DFT results

ZrSc3Ru4 [Im-3m] by WC (remark: doubtful: it includes the strain energy of another functional's geometry) -> energy of mixing from ZrRu and ScRu in the Pm-3m structure -36.09 meV/atom